Simulation summary

## CaHf(AsO$_{4}$)$_{2}$ [I$\bar{4}$m2, tetragonal], at T = 300 K
DFT-r2SCAN results
phononic part of the thermal conductivity for heat flow along the crystallographic a axis: 6.8 W m⁻¹ K⁻¹
lattice thermal conductivity along [010]: 6.8 W m⁻¹ K⁻¹
lattice thermal conductivity κ$_{l}$ in the c direction: 8.8 W m⁻¹ K⁻¹

## KGa(SeO$_{3}$)$_{2}$ [Pnma, orthorhombic], at T = 600 K
DFT-r2SCAN results
phononic part of the thermal conductivity for heat flow along the crystallographic a axis: 1.0 W m⁻¹ K⁻¹
lattice thermal conductivity along [010]: 2.0 W m⁻¹ K⁻¹
lattice thermal conductivity κ$_{l}$ in the c direction: 0.77 W m⁻¹ K⁻¹

## MgSO4 [Cmcm], at 300 K
DFT-r2SCAN results
phononic part of the thermal conductivity for heat flow along the crystallographic a axis: 13 W m⁻¹ K⁻¹
lattice thermal conductivity along [010]: 7.9 W m⁻¹ K⁻¹
lattice thermal conductivity κ$_{l}$ in the c direction: 7.1 W m⁻¹ K⁻¹

## SrPtIrO$_{6}$ [P312, trigonal], at T = 300 K
DFT-r2SCAN results
κ$_{L}$: 8.3 W m⁻¹ K⁻¹
lattice contribution to thermal conductivity in the isotopically pure limit: 8.3 W m⁻¹ K⁻¹
κ$_{lat}$ (grain size 100 nm): 5.7 W m⁻¹ K⁻¹
thermal diffusivity α (lattice only): 3.7 mm²/s
isochoric volumetric heat capacity: 2.22 MJ/(m³ K)
heat-capacity-weighted relative anharmonic linewidth (% of phonon frequency): 0.93

## Bi$_{2}$W$_{3}$O$_{10}$(TeO$_{3}$)$_{2}$ [C2/c, monoclinic], at T = 300 K
DFT-r2SCAN results
κ$_{L}$: 1.2 W m⁻¹ K⁻¹
lattice contribution to thermal conductivity in the isotopically pure limit: 1.2 W m⁻¹ K⁻¹
κ$_{lat}$ (grain size 100 nm): 1.1 W m⁻¹ K⁻¹
thermal diffusivity α (lattice only): 0.52 mm²/s
isochoric volumetric heat capacity: 2.28 MJ/(m³ K)
heat-capacity-weighted relative anharmonic linewidth (% of phonon frequency): 3.1

## Sr2PbZrO6 [P21/c], at 600 K
DFT-r2SCAN results
phononic part of the thermal conductivity for heat flow along the crystallographic a axis: 2.2 W m⁻¹ K⁻¹
lattice thermal conductivity along [010]: 2.1 W m⁻¹ K⁻¹
lattice thermal conductivity κ$_{l}$ in the c direction: 2.2 W m⁻¹ K⁻¹

## enargite-type copper selenophosphate, at T = 300 K
DFT-r2SCAN results
κ$_{L}$: 3.0 W m⁻¹ K⁻¹
lattice contribution to thermal conductivity in the isotopically pure limit: 3.0 W m⁻¹ K⁻¹
κ$_{lat}$ (grain size 100 nm): 1.5 W m⁻¹ K⁻¹
thermal diffusivity α (lattice only): 1.6 mm²/s
isochoric volumetric heat capacity: 1.90 MJ/(m³ K)
heat-capacity-weighted relative anharmonic linewidth (% of phonon frequency): 3.4

## BaCu(SeO$_{3}$)$_{2}$ [C2/c, monoclinic], at T = 300 K
DFT-r2SCAN results
phononic part of the thermal conductivity for heat flow along the crystallographic a axis: 1.1 W m⁻¹ K⁻¹
lattice thermal conductivity along [010]: 2.0 W m⁻¹ K⁻¹
lattice thermal conductivity κ$_{l}$ in the c direction: 1.6 W m⁻¹ K⁻¹

## LuSF [R-3m], at 300 K
DFT-r2SCAN results
κ$_{L}$: 5.7 W m⁻¹ K⁻¹
lattice contribution to thermal conductivity in the isotopically pure limit: 5.7 W m⁻¹ K⁻¹
κ$_{lat}$ (grain size 100 nm): 3.8 W m⁻¹ K⁻¹
thermal diffusivity α (lattice only): 2.8 mm²/s
isochoric volumetric heat capacity: 2.03 MJ/(m³ K)
heat-capacity-weighted relative anharmonic linewidth (% of phonon frequency): 3.3

## alpha-NbPd$_{3}$, at T = 600 K
DFT-r2SCAN results
remark: metallic, and in good metals electrons carry most of the heat; by r2SCAN, their part is 56 W/(m K) at 300 K; the lattice part leaves out scattering by electrons, so may be too high
phononic part of the thermal conductivity for heat flow along the crystallographic a axis: 5.1 W m⁻¹ K⁻¹
lattice thermal conductivity along [010]: 5.1 W m⁻¹ K⁻¹
lattice thermal conductivity κ$_{l}$ in the c direction: 4.2 W m⁻¹ K⁻¹

## MgTeO$_{4}$ [P2$_{1}$/c, monoclinic], at T = 300 K
DFT-r2SCAN results
phononic part of the thermal conductivity for heat flow along the crystallographic a axis: 14 W m⁻¹ K⁻¹
lattice thermal conductivity along [010]: 18 W m⁻¹ K⁻¹
lattice thermal conductivity κ$_{l}$ in the c direction: 25 W m⁻¹ K⁻¹

## barium zinc oxysulfide (BaZnOS) [Cmcm, orthorhombic], at T = 300 K
DFT-r2SCAN results
phononic part of the thermal conductivity for heat flow along the crystallographic a axis: 3.3 W m⁻¹ K⁻¹
lattice thermal conductivity along [010]: 2.5 W m⁻¹ K⁻¹
lattice thermal conductivity κ$_{l}$ in the c direction: 4.1 W m⁻¹ K⁻¹

## Zn$_{3}$B$_{7}$O$_{13}$F boracite, at T = 300 K
DFT-r2SCAN results
phononic part of the thermal conductivity for heat flow along the crystallographic a axis: 5.0 W m⁻¹ K⁻¹
lattice thermal conductivity along [010]: 5.0 W m⁻¹ K⁻¹
lattice thermal conductivity κ$_{l}$ in the c direction: 6.1 W m⁻¹ K⁻¹

## Ga2Se2S [Cc], at 600 K
DFT-r2SCAN results
phononic part of the thermal conductivity for heat flow along the crystallographic a axis: 2.8 W m⁻¹ K⁻¹
lattice thermal conductivity along [010]: 2.4 W m⁻¹ K⁻¹
lattice thermal conductivity κ$_{l}$ in the c direction: 3.8 W m⁻¹ K⁻¹

## gamma-dicobalt silicate, at T = 300 K
r2SCAN+U results
κ$_{L}$: 18 W m⁻¹ K⁻¹
lattice contribution to thermal conductivity in the isotopically pure limit: 19 W m⁻¹ K⁻¹
κ$_{lat}$ (grain size 100 nm): 10 W m⁻¹ K⁻¹
thermal diffusivity α (lattice only): 6.1 mm²/s
isochoric volumetric heat capacity: 3.04 MJ/(m³ K)
heat-capacity-weighted relative anharmonic linewidth (% of phonon frequency): 1.2

## InZr$_{3}$F$_{15}$ [R$\bar{3}$c, rhombohedral], at T = 300 K
DFT-r2SCAN results
κ$_{L}$: 2.6 W m⁻¹ K⁻¹
lattice contribution to thermal conductivity in the isotopically pure limit: 2.6 W m⁻¹ K⁻¹
κ$_{lat}$ (grain size 100 nm): 2.4 W m⁻¹ K⁻¹
thermal diffusivity α (lattice only): 0.95 mm²/s
isochoric volumetric heat capacity: 2.77 MJ/(m³ K)
heat-capacity-weighted relative anharmonic linewidth (% of phonon frequency): 3.6

## nickel(IV) oxide (NiO$_{2}$) [P6$_{3}$mc, hexagonal], at T = 600 K
r2SCAN+U+rVV10 results
κ$_{L}$: 120 W m⁻¹ K⁻¹
lattice contribution to thermal conductivity in the isotopically pure limit: 130 W m⁻¹ K⁻¹
κ$_{lat}$ (grain size 100 nm): 66 W m⁻¹ K⁻¹
thermal diffusivity α (lattice only): 30 mm²/s
isochoric volumetric heat capacity: 3.81 MJ/(m³ K)
heat-capacity-weighted relative anharmonic linewidth (% of phonon frequency): 0.47

## Cs$_{3}$NbSe$_{4}$ [Pnma, orthorhombic], at T = 300 K
r2SCAN+rVV10 results
phononic part of the thermal conductivity for heat flow along the crystallographic a axis: 0.22 W m⁻¹ K⁻¹
lattice thermal conductivity along [010]: 0.27 W m⁻¹ K⁻¹
lattice thermal conductivity κ$_{l}$ in the c direction: 0.22 W m⁻¹ K⁻¹

## ZnSiAsP [Cc, monoclinic], at T = 600 K
DFT-r2SCAN results
phononic part of the thermal conductivity for heat flow along the crystallographic a axis: 10 W m⁻¹ K⁻¹
lattice thermal conductivity along [010]: 9.5 W m⁻¹ K⁻¹
lattice thermal conductivity κ$_{l}$ in the c direction: 11 W m⁻¹ K⁻¹

## MgNiO$_{2}$ [R$\bar{3}$m, rhombohedral], at T = 300 K
r2SCAN+U results
phononic part of the thermal conductivity for heat flow along the crystallographic a axis: 27 W m⁻¹ K⁻¹
lattice thermal conductivity along [010]: 27 W m⁻¹ K⁻¹
lattice thermal conductivity κ$_{l}$ in the c direction: 22 W m⁻¹ K⁻¹

## double perovskite Sr$_{2}$GdRuO$_{6}$, at T = 600 K
DFT-r2SCAN results
phononic part of the thermal conductivity for heat flow along the crystallographic a axis: 1.6 W m⁻¹ K⁻¹
lattice thermal conductivity along [010]: 1.7 W m⁻¹ K⁻¹
lattice thermal conductivity κ$_{l}$ in the c direction: 1.7 W m⁻¹ K⁻¹

## Cs2CeCl6 [P-3m1], at 300 K
r2SCAN+rVV10 results
κ$_{L}$: 0.52 W m⁻¹ K⁻¹
lattice contribution to thermal conductivity in the isotopically pure limit: 0.52 W m⁻¹ K⁻¹
κ$_{lat}$ (grain size 100 nm): 0.47 W m⁻¹ K⁻¹
thermal diffusivity α (lattice only): 0.41 mm²/s
isochoric volumetric heat capacity: 1.26 MJ/(m³ K)
heat-capacity-weighted relative anharmonic linewidth (% of phonon frequency): 6.7

## HgGa4As4Se [R3m], at 600 K
r2SCAN+rVV10 results
phononic part of the thermal conductivity for heat flow along the crystallographic a axis: 2.4 W m⁻¹ K⁻¹
lattice thermal conductivity along [010]: 2.4 W m⁻¹ K⁻¹
lattice thermal conductivity κ$_{l}$ in the c direction: 0.59 W m⁻¹ K⁻¹

## Ba$_{2}$HBr$_{2}$F [P$\bar{4}$m2, tetragonal], at T = 600 K
r2SCAN+rVV10 results
κ$_{L}$: 1.5 W m⁻¹ K⁻¹
lattice contribution to thermal conductivity in the isotopically pure limit: 1.5 W m⁻¹ K⁻¹
κ$_{lat}$ (grain size 100 nm): 1.3 W m⁻¹ K⁻¹
thermal diffusivity α (lattice only): 0.93 mm²/s
isochoric volumetric heat capacity: 1.58 MJ/(m³ K)
heat-capacity-weighted relative anharmonic linewidth (% of phonon frequency): 5.5